Calculated properties

compound  symmetry  case  method  lattice constant a [Å]  lattice constant c [Å]  density [g/cm³]  mean distance to the nearest neighbour [Å]  shortest distance from In to its first shell of neighbours [Å]  longest distance from In to its first shell of neighbours [Å]
trigonal In2GaTe2Se  P-3m1  +1.5% biaxial strain in the (11-20) plane  r²SCAN  4.268  10.53  6.429  2.971  2.957  3.072